PET-OMat-S (machine-learned potential) predicts that AuAg2Sn4 [C2/m] (+1.5% biaxial strain in the (001) plane) has a strain energy of 1.775 meV per atom and an avg. in-plane stress (+ = tension) of 0.761 GPa.
rigid-ion Morse (force field) predicts that Ca2SnO4 [Pbam] (+3% biaxial strain in the (001) plane) has a strain energy of 17.68 meV per atom and an avg. in-plane stress (+ = tension) of 6.869 GPa.